Calculated properties

1. calcium sulphite (CaSO3) in P2_1/c, #14: DFT (r2SCAN) mean on site force constant (Ca) 115 N/m, mean on site force constant (S) 746 N/m, mean on site force constant (O) 281 N/m
2. Tb3CuSiS7 in P6_3, #173: DFT (r2SCAN) mean on site force constant (Tb) 117 N/m, mean on site force constant (Cu) 112 N/m, mean on site force constant (Si) 313 N/m, mean on site force constant (S) 144 N/m